r2SCAN with semicore states gives an O atom (bonded to 1 In, 1 Ga and 1 Zn at 1.81 to 2.05 Å) in amorphous InGaZnO₄ with a low mass density of 4.75 g cm⁻³ (defect-free, quenched sample 1) (remark: such values missed their lab check; a learned potential made the glass; the sign means little, as η is near 1) a NQCC C_Q for ¹⁷O of -4.98 MHz.
CCSD(T)//ωB97X-D3(BJ) gives the ionizing collision of an electron with a free AlClI molecule producing AlCl + I⁺ + 2e (remark: not checked against measurements) a thermochemical reaction threshold ΔE(0 K) of 11.74 eV.
RPBE//rev-vdW-DF2 predicts that Rh(CH₂CHCH₂)₃* on H-precovered Rh(111), 12.7 H nm⁻² (1.57 nm² cell) (remark: the same calculation in rev-vdW-DF2 missed its lab check on clean surfaces; it may split as it lands) has a shift in adsorption energy vs. the clean surface (positive if weaker) of 0.22 eV.
r2SCAN gives an interstitial O₂ molecule in a-InGaZnO of composition In:Ga:Zn = 1:1:4 (charge -2, as a peroxide ion, with O bonded to Zn at 2.01 Å, Zn at 2.02 Å, and O bonded to Zn at 2.06 Å, In at 2.19 Å) (remark: a learned potential made the glass) an O–O bond length of 1.482 Å, a highest local vibrational mode frequency of the defect (harmonic, frozen host) of 882 cm⁻¹ and an average net Bader charge on that O of -0.70 e.
ωB97M-V/SMD//B3LYP-D4 with no outer waters predicts that the aqueous conversion of [Cu(C3H3O4)(H2O)2] (distorted T-shaped, singlet, ligand bound by 1 carboxyl O, protonated at carboxyl O) to [Cu(C3H3O4)(H2O)] (linear, singlet, ligand bound by 1 carboxyl O, protonated at carboxyl O) (balanced by liquid water; ligand, in any protonation state: malonate) (remark: not checked against measurements) has a ΔG⦵ at 25 °C of -4.5 kJ mol⁻¹.
r2SCAN+rVV10 on rescaled rev-vdW-DF2 geometries gives outward diffusion of B at the Al-terminated Al3Ta(110) surface (1.4 B atoms/nm², from its most stable site up to 2.15 Å deep to that on the surface) (remark: not checked against measurements; a lower route may have been missed; the saddle leads to a state with a displaced host atom) an overall activation energy (no ZPE) of 1.32 eV.
r2SCAN-D4/SMD//B3LYP-D4 gives aqueous acid attack by H₃O⁺ on cluster-modeled SiO₂ (Si(OH)₃-OSiH₃) with hydrolytic Si-O bond rupture (1 further explicit water, etchant at 1 mol/L, associative path) (remark: this method missed its lab check; with so few waters the separated reactants lie too high, so the etchant seems too reactive) a Δ‡G at 25 °C (greatest increase from the reactants or any preceding local minimum) of 80.0 kJ mol⁻¹ and a log10 of the Eyring rate constant per bond (s⁻¹) at 25 °C and 1 M etchant of -1.2.
PBE0-D3(BJ)/SMD//B3LYP-D4 predicts that HF₂⁻-induced splitting of SiH₃-GeH₃ (SiGe model cluster) at its Si–Ge bond under aqueous conditions (3 further explicit waters, etchant at 1 mol/L, associative path) (remark: this method missed its lab check; the change with temperature is unreliable; ωB97M-V's barriers for Ge and SiGe are far above those from measured etch rates) has a log10 of the Eyring rate constant per bond (s⁻¹) at 80 °C and 1 M etchant of -0.7.
RPBE//r2SCAN+rVV10 predicts that the reaction P2(g) → P2* (adsorption of a growth species) on clean Ge(001)-2×1 (2.56 nm² cell) (remark: not checked against measurements) has an adsorption energy (negative values indicate binding) of -1.42 eV.
BEEF-vdW on rev-vdW-DF2 geometries gives an ordered monolayer of the alkyne C10H18 (R-C≡CH → RCC* + ½ H2, R = octyl) on Au(111) (clean surface) (remark: not checked against measurements; without the herringbone reconstruction; a small difference, which magnifies errors) a differential reaction energy per molecule from 3.92 to 4.58 molecules/nm² (negative = favorable) of 0.1 eV and a differential reaction energy per molecule from 4.58 to 5.49 molecules/nm² (negative = favorable) of 0.2 eV.
detailed balance with unit sticking on r2SCAN+rVV10//rev-vdW-DF2 gives BH2F adsorbed on W(110) (remark: the same calculation in rev-vdW-DF2 missed its lab check on binding energies) a log10(k_d/s⁻¹) for desorption at 200 °C of -9.9, a log10(k_d/s⁻¹) for desorption at 300 °C of -5.2 and a log10(k_d/s⁻¹) for desorption at 400 °C of -2.0.
optB88-vdW on rev-vdW-DF2 geometries gives an ordered monolayer of the alkyne C14H26 (R-C≡CH → RCC* + ½ H2, R = dodecyl) on Cu(111) (clean surface) (5.21 molecules per nm², 2 per cell) (remark: this kind of calculation missed its lab check; such changes were mostly too negative; noisy by about 0.05 eV) a work function change upon coating of -1.85 eV.
HSE06 ΔSCF on r2SCAN+rVV10 geometries gives a surface Zr atom (bonded to 6 O, and to N of the adsorbate; 0.8 Å below the adsorbate-free surface's top heavy atom) beside intact adsorbed SiMe3(NHSiMe3) on bare monoclinic ZrO2(-111) (coverage 0.75 per nm²) (remark: its lab check passed, but had no case like this; its calibration, in a metal, may not carry over; at best metastable, as a reacted form is lower; less sure for a transition metal in a compound) an E_B(Zr 3d5/2) (adsorbate-free surface E_vac = 0, calibrated to one experimental line) of 186.69 eV.
r2SCAN gives H at a vacancy trap on the Al sublattice of AlV₂C (space group P6₃/mmc, no. 194) (H next to 3 V) a d_min(H-V) of 1.88 Å and a H–vacancy distance (vacancy on the nearest ideal Al site) of 1.25 Å.
ωB97M(2)//PBE0-D3(BJ) gives the gas-phase reaction BH2(OiPr) → BH(OiPr) + H (remark: not checked against measurements) a bond dissociation enthalpy (BDE) at 298 K of 435.7 kJ mol⁻¹.
binary-encounter-Bethe (BEB) theory on Hartree-Fock orbitals with an ωB97M-V threshold predicts that gaseous Re(OMe) (name: methoxorhenium) (remark: not checked against measurements; Hartree-Fock's electronic state may differ from DFT's) has a σ_ion (total, electron impact, 50 eV) of 9.30 Å², a σ_ion (total, electron impact, 70 eV) of 9.71 Å², a σ_ion (total, electron impact, 100 eV) of 9.44 Å², a σ_ion (total, electron impact, 200 eV) of 7.58 Å², a σ_ion (total, electron impact, 500 eV) of 4.52 Å² and a σ_ion (total, electron impact, 1000 eV) of 2.76 Å².
PW6B95-D3(BJ)//ωB97X-D3(BJ) gives the gas-phase abstraction Ga(CH3)3 + Cl → Ga(CH2)(CH3)2 + HCl an enthalpy of reaction at 298 K of -15.1 kJ mol⁻¹.
r2SCAN gives the nickel–vacancy pair in body-centered cubic Ta (in the lowest form on its migration path) (remark: the same calculation in PBEsol missed its lab check) a P_min, lowest principal value of the elastic dipole tensor P_ij (P > 0 for expansion) of -20.2 eV, an intermediate eigenvalue of the elastic dipole tensor (positive for lattice expansion) of -20.2 eV and an elastic dipole tensor, max. principal value (> 0 for expansion) of -19.6 eV.
r2SCAN gives an O vacancy (charge +2) in amorphous mixed oxide of indium, gallium and zinc in the atomic proportions 4:2:3 (remark: not checked against measurements; a learned potential made the glass; without the cell's charged background, about 0.2 eV higher per unit of positive charge; with the core hole its sign may differ; some sites aren't minima in HSE06; some sites include a lasting rearrangement of the glass) an average over 21 defect sites of the mean initial-state O 1s core-level binding-energy shift of O atoms within 4 Å of the defect, relative to the same atoms without the defect of 0.19 eV, an initial-state O 1s core-electron binding energy shift (ΔCEBE) from the same atoms in the defect-free host, averaged over O within 4 Å of the defect, minimum of 21 sites sampled of -0.04 eV and an initial-state O 1s BE shift (avg. over O within 4 Å of the defect vs. same atoms without it, max. of 21 sites) of 0.37 eV.
scalar-relativistic Hartree-Fock predicts that an isolated pair of neutral Ga and Pb atoms (lowest electronic state found, relative to the separate atoms) (remark: not checked against measurements) has an E_int at R = 0.8 Å of 558.6 eV, an E_int at R = 0.9 Å of 347.5 eV and an E_int at R = 1 Å of 218.1 eV.
ωB97M-V//ωB97X-D3(BJ) gives the gas-phase ion-pair formation e⁻ + InH2Me → InH2⁺ + CH3⁻ + e⁻ (remark: not checked against measurements) a thermochemical reaction threshold ΔE(0 K) of 9.36 eV.
HSE06 on r2SCAN geometries predicts that an In atom (bonded to 6 O; to 5 O without the defect; 2.53 Å from the defect) at interstitial H (charge -1; as a hydroxyl; nearest metals Zn at 2.3 Å, Zn at 2.4 Å, In at 2.5 Å, Ga at 2.6 Å and Ga at 2.8 Å) in amorphous In-Ga-Zn oxide (In:Ga:Zn = 1:1:2) (remark: such values missed their lab check, which had only other elements; a learned potential made the glass; it may ionize in a larger cell; metals trap two of the electrons, and in HSE06 such forms are almost never as stable as charge +1) has a ¹¹⁵In NMR quadrupolar coupling parameter C_Q of -231 MHz.
ωB97M-V//r2SCAN+rVV10 gives the reaction Al* + 3 F* + TMEDA(g) → Al vacancy + AlF3(TMEDA)(g) (TMEDA = tetramethylethylenediamine) at a top Al atom (originally bonded to 4 F and 2 O) on amorphous AlOF (in a rebuilt form of the surface, 1.39 nm² cell) (remark: not checked against measurements; one site of one small amorphous model) an overall reaction energy per atom removed of 3.16 eV.
PBEsol + dilute-defect thermodynamics gives Ni3Si (space group Pm-3m) (0.2 at.% excess Ni) (remark: the same calculation in r2SCAN missed its lab check on diffusion in compounds) a sum of effective vacancy formation energy and migration energy for diffusion via Ni vacancies at 300 °C of 3.04 eV, a sum of effective vacancy formation energy and migration energy for diffusion via Si vacancies at 300 °C of 3.76 eV, an effective activation energy for diffusion via the Si antisite-vacancy pair at 300 °C (formation + migration) of 5.14 eV, an effective diffusion activation energy at 300 °C, divacancy mechanism, including formation and migration terms of 4.10 eV, a total effective activation energy Q for diffusion by Ni_i at 300 °C, sum of interstitial formation and migration terms of 3.51 eV and a total effective activation energy Q for diffusion by Si_i at 300 °C, sum of interstitial formation and migration terms of 5.50 eV.
scalar-relativistic MP2 predicts that an isolated pair of neutral F and Sc atoms (lowest electronic state found, head-on collision, by centre-of-mass energy) (remark: not checked against measurements) has a minimum approach distance at an energy of 1 eV of 1.303 Å, a minimum approach distance at an energy of 3 eV of 1.262 Å, a minimum approach distance at an energy of 10 eV of 1.159 Å, a minimum approach distance at an energy of 30 eV of 0.988 Å, a minimum approach distance at an energy of 100 eV of 0.760 Å and a minimum approach distance at an energy of 300 eV of 0.572 Å.
r2SCAN predicts that an In atom (bonded to 5 O; 3.25 Å from the defect) at interstitial H (charge +1; as a hydroxyl; nearest metals In at 2.3 Å, Zn at 2.5 Å, In at 2.6 Å, Zn at 3.0 Å and In at 3.1 Å) in amorphous mixed oxide of indium, gallium and zinc in the atomic proportions 2:1:3 (remark: not checked against measurements; a learned potential made the glass; without the cell's charged background, about 0.2 eV higher per unit of positive charge; with the core hole its sign may differ) has an initial-state chemical shift of the In 1s binding energy from its mean in the defect-free film of -0.12 eV and an initial-state contribution to the In 1s binding energy shift, referenced to the same atom with no defect present of 0.02 eV.
r2SCAN+rVV10 predicts that a free-standing (110) film of 8 cation layers cut from zinc blende (F-43m) ZnO (indexed on a 4.5 × 4.5 × 4.5 Å cell, bare) (remark: not checked against measurements) has a mean d(M–O_3c) at the surface of 1.89 Å and a mean Bader charge q_B of μ_3-O at the surface of -1.21 e.
RPBE gives Ti_6/TiN(100) (clean surface) (lowest form found, unreacted with the surface) (remark: the same calculation in r2SCAN+rVV10 missed its lab check; a larger cell may hold a lower, longer shape; its magnetic state differs between methods) an E_b/n relative to isolated adatoms (positive = attractive) of 1.42 eV, a detachment energy of one atom to an isolated adatom of 2.05 eV, an excess energy per atom relative to the bulk metal of 0.94 eV, a binding energy per atom relative to free atoms (positive = bound) of 3.88 eV, an E_4 + E_2 − E_N (adsorbed clusters, N the total number of atoms) of 1.87 eV and an E_3 + E_3 − E_N (adsorbed clusters, N the total number of atoms) of 2.91 eV.
r2SCAN gives an In atom (bonded to 6 O; 3.63 Å from the defect) at an O vacancy (charge 0; the missing O was bonded to 3 In; nearest metals In at 1.8 Å, In at 1.8 Å, In at 3.0 Å, In at 3.2 Å and In at 3.5 Å) in amorphous mixed oxide of indium, gallium and zinc in the atomic proportions 10:1:1 (remark: such values missed their lab check, which had only other elements; a learned potential made the glass) a ¹¹⁵In NMR quadrupolar coupling parameter C_Q of 118 MHz and an EFG asymmetry parameter η of 0.83.
r2SCAN+rVV10 predicts that antipolar orthorhombic Pbca Hf₀.₅Zr₀.₅O₂ with a gallium cation fraction of 6.25% and a compensating oxygen-vacancy concentration of 1.56% of O sites (clamped to the polar phase's (001) plane at -1% biaxial strain, in its own lowest orientation, one quasi-random Hf15Zr15Ga2O63 cell) has a mean atomic charge of Ga from Bader analysis of 2.01 e, a mean atomic charge of Hf from Bader analysis of 2.73 e, a mean atomic charge of Zr from Bader analysis of 2.68 e and a mean atomic charge of O from Bader analysis of -1.35 e.
transition-state theory on RPBE with r2SCAN+rVV10's prefactor gives Ir/Ir(111), single adatom at an A-type step (remark: the same calculation in r2SCAN+rVV10 missed its lab check on barriers) a hopping rate per path along the step edge, at its foot, at 25 °C of 2.5e-07 s⁻¹, a hopping rate per path along the step edge, at its foot, at 100 °C of 0.0018 s⁻¹, a hopping rate per path along the step edge, at its foot, at 250 °C of 46 s⁻¹ and a hopping rate per path along the step edge, at its foot, at 400 °C of 13000 s⁻¹.
r2SCAN+rVV10 gives (2,4-dimethylpentadienyl)(ethylcyclopentadienyl)ruthenium adsorbed on bare Cu2O(111) (coverage 0.81 per nm², intact) (remark: not checked against measurements; the surface is metastable, as it has a lower form) an adsorption energy (negative if bound) of -1.74 eV.